Compound	Symmetry	Functional	Result	experiment
La-Au-Ga compound LaAu2Ga2	I4/mmm, no. 139	SOGGA	c33 152.3 GPa; c44 39.22 GPa; Poisson's ratio (Voigt–Reuss–Hill average) 0.357; v_L (polycrystal) 3.680 km s⁻¹; aggregate shear-wave velocity V_S 1.733 km s⁻¹; θ_D from the mean sound velocity 213.8 K	-
HfTiVN3	P3m1	GGA-PBEsol	c33 482.8 GPa; c44 218.1 GPa; Poisson's ratio (Voigt–Reuss–Hill average) 0.249; v_L (polycrystal) 7.638 km s⁻¹; aggregate shear-wave velocity V_S 4.415 km s⁻¹; θ_D from the mean sound velocity 683.3 K	-
Ba2TiTaO6	P4/mmm	GGA-PBEsol	c33 351.7 GPa; c44 102.9 GPa; Poisson's ratio (Voigt–Reuss–Hill average) 0.249; v_L (polycrystal) 6.531 km s⁻¹; aggregate shear-wave velocity V_S 3.775 km s⁻¹; θ_D from the mean sound velocity 529.7 K	-
NiAu2In4	R-3m	GGA-PBEsol	c33 133.3 GPa; c44 37.23 GPa; Poisson's ratio (Voigt–Reuss–Hill average) 0.381; v_L (polycrystal) 3.344 km s⁻¹; aggregate shear-wave velocity V_S 1.469 km s⁻¹; θ_D from the mean sound velocity 178.9 K	-
PbGe7 (lead germanide)	P-4m2, no. 115	GFN1-xTB (tight binding)	c33 92.73 GPa; c44 30.29 GPa; Poisson's ratio (Voigt–Reuss–Hill average) 0.320; v_L (polycrystal) 4.184 km s⁻¹; aggregate shear-wave velocity V_S 2.151 km s⁻¹; θ_D from the mean sound velocity 241.6 K	-
LaAu4	I4/mmm	GGA-PBEsol	c33 154.9 GPa; c44 15.82 GPa; intraband plasma frequency ω_p (isotropic average) 5.296 eV; in-plane Drude plasma frequency 5.517 eV; ħω_p,c 4.823 eV; (ρλ)_avg over directions 14.45 10⁻¹⁶ Ω m²	-
CaYAu2Ge2	P-3m1	GGA-PBEsol	c33 71.33 GPa; c44 39.40 GPa; Poisson's ratio (Voigt–Reuss–Hill average) 0.269; v_L (polycrystal) 3.841 km s⁻¹; aggregate shear-wave velocity V_S 2.160 km s⁻¹; θ_D from the mean sound velocity 259.7 K	-
Hf3S3Se2Te	P3m1	rVV10	c33 42.78 GPa; c44 10.28 GPa; Poisson's ratio (Voigt–Reuss–Hill average) 0.241	-
Y2LuAlO (yttrium lutetium aluminum oxide)	P4/mmm, no. 123	HSE	c33 183.9 GPa; c44 59.50 GPa; Poisson's ratio (Voigt–Reuss–Hill average) 0.234; v_L (polycrystal) 5.035 km s⁻¹; aggregate shear-wave velocity V_S 2.965 km s⁻¹; θ_D from the mean sound velocity 356.9 K	-
MgO (magnesium oxide)	P63/m, no. 176	r²SCAN	c33 182.2 GPa; c44 40.78 GPa; Poisson's ratio (Voigt–Reuss–Hill average) 0.337; v_L (polycrystal) 8.026 km s⁻¹; aggregate shear-wave velocity V_S 3.976 km s⁻¹; θ_D from the mean sound velocity 549.2 K	MgO (cubic, Fm-3m): Poisson's ratio = 0.175 (polycrystal, 293 K); MgO (periclase, Fm-3m): longitudinal speed of sound = 9.68 km/s (298 K, isotropic average from elastic moduli), transverse speed of sound = 6.01 km/s (298 K, isotropic average from elastic moduli), Debye temperature = 940 K (approximate value)
Sr-Mg-Al compound SrMgAl	P4/nmm, no. 129	GGA-PBEsol	c33 42.98 GPa; c44 21.18 GPa; intraband plasma frequency ω_p (isotropic average) 3.738 eV; in-plane Drude plasma frequency 4.322 eV; ħω_p,c 2.134 eV; (ρλ)_avg over directions 18.59 10⁻¹⁶ Ω m²	-
NaLi2GaI4	I4/mmm	GGA-PBEsol	c33 44.45 GPa; c44 8.00 GPa; frequency of the highest optical mode at Γ in the computed cell 158.7 cm-1; Poisson's ratio (Voigt–Reuss–Hill average) 0.262; v_L (polycrystal) 2.869 km s⁻¹; aggregate shear-wave velocity V_S 1.630 km s⁻¹	-
LaPdGeN	P4/nmm, no. 129	GGA-PBEsol	c33 255.5 GPa; c44 66.47 GPa; Poisson's ratio (Voigt–Reuss–Hill average) 0.329; v_L (polycrystal) 4.984 km s⁻¹; aggregate shear-wave velocity V_S 2.519 km s⁻¹; θ_D from the mean sound velocity 326.2 K	-
GaVO4 (gallium vanadium oxide)	I41/a, no. 88	HISS	c33 12.97 GPa; c44 18.40 GPa; Poisson's ratio (Voigt–Reuss–Hill average) 0.234; v_L (polycrystal) 4.537 km s⁻¹; aggregate shear-wave velocity V_S 2.674 km s⁻¹; θ_D from the mean sound velocity 379.5 K	-
Ag-Ti compound AgTi4	I4/mmm, no. 139	GGA-PBEsol	c33 158.9 GPa; c44 70.55 GPa; Poisson's ratio (Voigt–Reuss–Hill average) 0.330; v_L (polycrystal) 5.461 km s⁻¹; aggregate shear-wave velocity V_S 2.749 km s⁻¹; θ_D from the mean sound velocity 360.0 K	-
In2AlNAs2	P3m1, no. 156	HSEsol	c33 170.5 GPa; c44 29.31 GPa; Poisson's ratio (Voigt–Reuss–Hill average) 0.325; Vickers hardness (empirical model) 4.958 GPa; v_L (polycrystal) 4.810 km s⁻¹; aggregate shear-wave velocity V_S 2.447 km s⁻¹	-
CdAt2	R-3m, no. 166	optB88-vdW	c33 20.96 GPa; c44 4.73 GPa; Poisson's ratio (Voigt–Reuss–Hill average) 0.301	-
Ta2BP	P63/mmc, no. 194	GGA-PBEsol	c33 440.8 GPa; c44 231.5 GPa; Poisson's ratio (Voigt–Reuss–Hill average) 0.226; v_L (polycrystal) 6.055 km s⁻¹; aggregate shear-wave velocity V_S 3.603 km s⁻¹; θ_D from the mean sound velocity 496.0 K	-
In3AsSb2	P-3m1	GGA-PBEsol	c33 81.71 GPa; c44 35.55 GPa; Poisson's ratio (Voigt–Reuss–Hill average) 0.343; v_L (polycrystal) 3.532 km s⁻¹; aggregate shear-wave velocity V_S 1.729 km s⁻¹; θ_D from the mean sound velocity 195.5 K	-
La3AlO (lanthanum aluminum oxide)	P4/mmm, no. 123	GGA-PBEsol	c33 74.85 GPa; c44 39.14 GPa; intraband plasma frequency ω_p (isotropic average) 4.287 eV; in-plane Drude plasma frequency 4.545 eV; ħω_p,c 3.717 eV; (ρλ)_avg over directions 12.67 10⁻¹⁶ Ω m²	-
MgLaNi2As2 (magnesium lanthanum nickel arsenide)	P-3m1, no. 164	GGA-PBEsol	c33 149.5 GPa; c44 56.99 GPa; intraband plasma frequency ω_p (isotropic average) 3.827 eV; in-plane Drude plasma frequency 3.644 eV; ħω_p,c 4.170 eV; (ρλ)_avg over directions 15.97 10⁻¹⁶ Ω m²	-
Hf2ZrCN2	P3m1, no. 156	HSE	c33 478.2 GPa; c44 200.2 GPa; Poisson's ratio (Voigt–Reuss–Hill average) 0.215; v_L (polycrystal) 6.739 km s⁻¹; aggregate shear-wave velocity V_S 4.061 km s⁻¹; θ_D from the mean sound velocity 583.7 K	-
SrSi2 (strontium silicide)	P-3m1, no. 164	GGA-PBEsol	c33 67.95 GPa; c44 47.20 GPa; frequency of the highest optical mode at Γ in the computed cell 421.4 cm-1; Poisson's ratio (Voigt–Reuss–Hill average) 0.240; v_L (polycrystal) 5.569 km s⁻¹; aggregate shear-wave velocity V_S 3.256 km s⁻¹	-
Sc2GeS	P63/mmc, no. 194	HSE	c33 183.4 GPa; c44 56.51 GPa; Poisson's ratio (Voigt–Reuss–Hill average) 0.264; v_L (polycrystal) 5.979 km s⁻¹; aggregate shear-wave velocity V_S 3.385 km s⁻¹; θ_D from the mean sound velocity 414.6 K	-
Na2HfTeO6	R-3, no. 148	CAM-B3LYP+SOC	c33 260.8 GPa; c44 75.37 GPa; Poisson's ratio (Voigt–Reuss–Hill average) 0.260; v_L (polycrystal) 6.556 km s⁻¹; aggregate shear-wave velocity V_S 3.732 km s⁻¹; θ_D from the mean sound velocity 542.4 K	-
CsBaF3 (cesium barium fluoride)	R3c, no. 161	GGA-PBEsol	c33 30.38 GPa; c44 12.74 GPa; Poisson's ratio (Voigt–Reuss–Hill average) 0.342; v_L (polycrystal) 3.196 km s⁻¹; aggregate shear-wave velocity V_S 1.565 km s⁻¹; θ_D from the mean sound velocity 180.7 K	-
La-Ag-Bi compound LaAgBi2	P4/nmm, no. 129	GGA-PBEsol	c33 70.70 GPa; c44 34.30 GPa; Poisson's ratio (Voigt–Reuss–Hill average) 0.303; v_L (polycrystal) 3.166 km s⁻¹; aggregate shear-wave velocity V_S 1.684 km s⁻¹; θ_D from the mean sound velocity 186.3 K	-
YScCSe	P-3m1	GGA-PBEsol	c33 231.0 GPa; c44 83.21 GPa; Poisson's ratio (Voigt–Reuss–Hill average) 0.223; v_L (polycrystal) 6.405 km s⁻¹; aggregate shear-wave velocity V_S 3.826 km s⁻¹; θ_D from the mean sound velocity 483.4 K	-
CuNO3	R-3c, no. 167	PBEsol+U	c33 70.54 GPa; c44 12.90 GPa; Poisson's ratio (Voigt–Reuss–Hill average) 0.372; v_L (polycrystal) 4.617 km s⁻¹; aggregate shear-wave velocity V_S 2.087 km s⁻¹; θ_D from the mean sound velocity 321.6 K	-
Hf2SnSb3 (hafnium tin antimonide)	P-4m2, no. 115	N12	c33 216.8 GPa; c44 44.82 GPa; Poisson's ratio (Voigt–Reuss–Hill average) 0.277; v_L (polycrystal) 4.099 km s⁻¹; aggregate shear-wave velocity V_S 2.275 km s⁻¹; θ_D from the mean sound velocity 267.1 K	-
TaPd2P2	P-3m1	GGA-PBEsol	c33 233.7 GPa; c44 57.46 GPa; intraband plasma frequency ω_p (isotropic average) 5.141 eV; in-plane Drude plasma frequency 4.947 eV; ħω_p,c 5.508 eV; (ρλ)_avg over directions 11.28 10⁻¹⁶ Ω m²	-
La3As2S	P-3m1, no. 164	HSE	c33 112.0 GPa; c44 59.61 GPa; Poisson's ratio (Voigt–Reuss–Hill average) 0.247; v_L (polycrystal) 4.759 km s⁻¹; aggregate shear-wave velocity V_S 2.758 km s⁻¹; θ_D from the mean sound velocity 299.9 K	-